Simulation summary

Calculations on the (101) Ca2LaAu2 surface (P4/mbm, No. 127) (7.6 Å film) with r2SCAN yield a work function of 2.89 eV.
Calculations on the (11-20) ZnSe surface (R3m, No. 160) (6.0 Å film) with HISS yield a calculated smallest direct gap of 3.506 eV. Experiment gives bulk ZnSe (F-43m) a band gap of 2.6 eV (300 K).
Calculations on the (110) CsBiN surface (C2/m, No. 12) (9.2 Å film) with PBEsol yield a work function of 2.15 eV.
With PET-MAD-S 1.6 (machine-learned potential), we obtain for a neutral Nb vacancy (16-fold site) in Be3Nb (R-3m) (48-atom cell, Nb-rich) a defect formation enthalpy ΔHf of 3.76 eV.
With r2SCAN, we obtain for Sr3V2AsO7 (Cm, No. 8) (close pair) (remark: doubtful: the reference from which the result counts may be unsound) a pair association energy (negative favors association) of -2.513 eV.
Calculations on the (001) CuIn2Sb2 surface (P21/c, No. 14) (11.2 Å film) with HISS+SOC yield a calculated VBM–CBM gap of 0.00 eV.
Calculations on a niobium-for-titanium substitution (Nb(Ti)) in TiMoMn4 (F-43m, No. 216) (1 in 4) with SCAN yield a density of states N(E) averaged over approximately EF ± 0.4 eV of 1.319 states/eV per atom.
With PBEsol, we obtain for the (11-20) Pt3Ni4 surface (R-3m, No. 166) (6.6 Å film) a surface energy per unit area of 2.26 J m-2.
With r2SCAN, we obtain for MnFeCo3PtNi2 (P2/m, No. 10) an average distance from Fe to its 12 nearest neighbors of 2.551 Å and an average distance from Mn to its 12 nearest neighbors of 2.586 Å.
With PET-OMat-S (machine-learned potential), we obtain for Co3Ni8 (C2/m, No. 12) a lowest q = 0 optical phonon frequency ν_opt (minus sign if imaginary) of 113.0 1/cm.
With optB86b-vdW, we obtain for YNiAl5 (P4/mmm, No. 123) a density of states N(E) averaged over approximately EF ± 0.4 eV of 0.336 states/eV per atom.
With HSE06, we obtain for the (11-20) MgScIr2Ga2 surface (P-3m1, No. 164) (8.7 Å film) (remark: doubtful) a density of states N(E) averaged over approximately EF ± 0.2 eV of 0.333 states/eV per atom.
Calculations on Sb substituting for Si in Ge8SiC (Imm2) (1 in 5) with r2SCAN yield a density of states N(E) averaged over approximately EF ± 0.4 eV of 0.104 states/eV per atom.
Calculations on a two-dimensional (2D) nanosheet of BSe (R3m, No. 160) (4 layers) with r2SCAN+D3(BJ) yield a harmonic average of the effective mass of holes over crystal directions of 5.668 m_0.
Calculations on the (001) CsBH4 surface (F-43m, No. 216) (14.4 Å film) with HISS yield a CBM depth below vacuum of 0.58 eV.
Calculations on the (010) V2CuGa surface (P21/m, No. 11) (7.8 Å film) with r2SCAN yield an average nearest-neighbour interatomic distance of 2.472 Å, an extent of the slab's atomic coordinates along the surface normal of 6.373 Å and a separation of the closest pair of atoms of 2.425 Å.
With PET-MAD-S 1.6 (machine-learned potential), we obtain for the (110) Fr2NbBr6 surface (Fm-3m, No. 225) (15.2 Å film) a surface energy per unit area of 0.16 J m-2.
Calculations on Ru substituting for Ir in CaIrO4 (P21/c) (1 in 4) with PET-OMat-S (machine-learned potential) yield a substitution energy of -0.86 eV.
Calculations on WRu2Zn (P4/mmm, No. 123) with MACE-MPA-0 (machine-learned potential) yield a volume of 14.4 Å3/atom.
With HSE06, we obtain for the (10-10) Y3PtPd2Sn3 surface (P-62m, No. 189) (19.3 Å film) a work function of 3.13 eV.
Calculations on neutral iridium on the aluminum site (Ir(Al)) in CaIrAl4Si2 (P4/mmm, No. 123) (32-atom cell, from the pure elements) with optB88-vdW (remark: doubtful: it includes the strain energy of another functional's geometry) yield a defect formation enthalpy ΔHf of 0.03 eV.
With HSE06, we obtain for the (010) surface of K2SrZn2S4 (C2/m) (8.0 Å film) a calculated smallest direct gap of 2.346 eV.
Calculations on Y2Au3Zn4Al (P-4m2) with r2SCAN yield a unit cell dimension a of 3.993 Å and a unit-cell edge length c of 11.81 Å.
With PBEsol, we obtain for the (100) surface of Rb2NiH4 (I4/mmm) (14.6 Å film) an IP of 3.29 eV.
With PBEsol, we obtain for the (001) Sr3Ca4 surface (I4/mmm, No. 139) (15.1 Å film) a work function of 2.54 eV.
Calculations on a neutral native cadmium interstitial (Cd(i)) in Cd3SSe2 (P63mc, No. 186) (48-atom cell, from the pure elements) with r2SCAN (remark: doubtful) yield a defect formation enthalpy ΔHf of 2.01 eV.
With MS-PBEl, we obtain for the (100) Ba2CuO3 surface (Immm, No. 71) (5.6 Å film) a work function of 2.81 eV.
With rev-vdW-DF2, we obtain for an yttrium-for-scandium substitution (Y(Sc)) (5-fold site) in Sc8Ru2Al (Cm, No. 8) (1 in 24) a density of states N(E) averaged over approximately EF ± 0.4 eV of 0.882 states/eV per atom.
Calculations on the (11-20) surface of PdAuCuSn2 (P3m1) (4.4 Å film) with r2SCAN yield an average nearest-neighbour interatomic distance of 2.661 Å, an extent of the slab's atomic coordinates along the surface normal of 2.959 Å and a separation of the closest pair of atoms of 2.639 Å.
Calculations on the (10-10) La2Rh3Zn surface (P63/mmc, No. 194) (4.8 Å film) with r2SCAN yield a surface energy per unit area of 1.28 J m-2.
Calculations on the (100) HfO2 surface (C2/m, No. 12) (7.7 Å film) with PBEsol yield a calculated smallest direct gap of 4.076 eV. In experiments on bulk HfO2 (phase not stated), the smallest direct gap is 5.9 eV.
With MGGAC, we obtain for HfTi2Si2 (P4/mbm, No. 127) a density of states N(E) averaged over approximately EF ± 0.2 eV of 0.692 states/eV per atom.